Simulation summary

Compound  Symmetry  System  Method  Remark  Result
GaAs  F-43m  hexagonal stacking band of 4 layers on (111), both faces together, repeated every 52 Å  TASK on r2SCAN geometries  not checked against measurements; a shift away from the gap comes only from the repetition  calculated bandgap narrowing 0.024 eV; valence band edge shift with respect to the perfect crystal 0.041 eV; E_CBM − E_CBM(perfect crystal) 0.016 eV
BeO  P63mc  (0001) I1 intrinsic stacking fault, under 3% tensile strain along the plane's normal, counting the work against that constant stress, repeated every 47 Å  TASK on r2SCAN geometries  not checked against measurements  calculated bandgap narrowing 0.031 eV; valence band edge shift with respect to the perfect crystal 0.020 eV; E_CBM − E_CBM(perfect crystal) -0.011 eV
SiC  P63mc  (0001) I1 intrinsic stacking fault, repeated every 48 Å  TASK on r2SCAN geometries  not checked against measurements; a shift away from the gap comes only from the repetition  calculated bandgap narrowing -0.036 eV; valence band edge shift with respect to the perfect crystal 0.015 eV; E_CBM − E_CBM(perfect crystal) 0.051 eV
BN  F-43m  ISF lying in the (111) plane, under 3% compressive strain along the plane's normal, counting the work against that constant stress, repeated every 47 Å  TASK on r2SCAN geometries  not checked against measurements; a shift away from the gap comes only from the repetition  calculated bandgap narrowing -0.044 eV; valence band edge shift with respect to the perfect crystal -0.008 eV; E_CBM − E_CBM(perfect crystal) 0.036 eV
Ge  Fd-3m  twin lamella three spacings thick on (111), both faces together, repeated every 59 Å  TASK on r2SCAN geometries  not checked against measurements  calculated bandgap narrowing 0.070 eV; valence band edge shift with respect to the perfect crystal 0.028 eV; E_CBM − E_CBM(perfect crystal) -0.041 eV
BAs  F-43m  (111) coherent twin boundary, a rotation twin, under 3% compressive strain along the plane's normal, counting the work against that constant stress, repeated every 35 Å  TASK on r2SCAN geometries  not checked against measurements; a shift away from the gap comes only from the repetition  calculated bandgap narrowing -0.041 eV; valence band edge shift with respect to the perfect crystal -0.014 eV; E_CBM − E_CBM(perfect crystal) 0.027 eV
InN  P63mc  I2 stacking fault on (0001), repeated every 52 Å  HSE06 on r2SCAN geometries  -  calculated bandgap narrowing 0.078 eV; valence band edge shift with respect to the perfect crystal 0.046 eV; E_CBM − E_CBM(perfect crystal) -0.032 eV; calculated Eg without the fault 0.679 eV
CdTe  F-43m  (111) coherent twin boundary, a rotation twin, under 2% compressive biaxial strain in the plane, repeated every 34 Å  TASK on r2SCAN geometries  not checked against measurements; a shift away from the gap comes only from the repetition  calculated bandgap narrowing -0.003 eV; valence band edge shift with respect to the perfect crystal 0.002 eV; E_CBM − E_CBM(perfect crystal) 0.005 eV
InP  F-43m  intrinsic stacking fault on (111), under 2% compressive biaxial strain in the plane, repeated every 48 Å  DFT-r2SCAN  not checked against measurements; a shift away from the gap comes only from the repetition  calculated bandgap narrowing -0.003 eV; valence band edge shift with respect to the perfect crystal 0.008 eV; E_CBM − E_CBM(perfect crystal) 0.010 eV
ZnS  F-43m  ISF lying in the (111) plane, repeated every 44 Å  HSE06 on r2SCAN geometries  a shift away from the gap comes only from the repetition  calculated bandgap narrowing -0.006 eV; valence band edge shift with respect to the perfect crystal 0.005 eV; E_CBM − E_CBM(perfect crystal) 0.011 eV
ZnSe  F-43m  (111) coherent twin boundary, a rotation twin, under 3% compressive strain along the plane's normal, counting the work against that constant stress, repeated every 35 Å  TASK on r2SCAN geometries  not checked against measurements; a shift away from the gap comes only from the repetition  calculated bandgap narrowing -0.016 eV; valence band edge shift with respect to the perfect crystal -0.005 eV; E_CBM − E_CBM(perfect crystal) 0.011 eV
AlN  P63mc  extrinsic SF on (0001), repeated every 52 Å  TASK on r2SCAN geometries  not checked against measurements  calculated bandgap narrowing 1.076 eV; valence band edge shift with respect to the perfect crystal 0.148 eV; E_CBM − E_CBM(perfect crystal) -0.928 eV
AlAs  F-43m  coherent twin boundary on (111), a rotation twin, under 2% compressive biaxial strain in the plane, repeated every 36 Å  TASK on r2SCAN geometries  not checked against measurements; a shift away from the gap comes only from the repetition  calculated bandgap narrowing -0.049 eV; valence band edge shift with respect to the perfect crystal 0.009 eV; E_CBM − E_CBM(perfect crystal) 0.058 eV
GaSb  F-43m  antiphase boundary on (110), repeated every 30 Å  HSE06 on r2SCAN geometries  not checked against measurements  calculated bandgap narrowing 0.183 eV; valence band edge shift with respect to the perfect crystal 0.168 eV; E_CBM − E_CBM(perfect crystal) -0.015 eV; calculated Eg without the fault 0.763 eV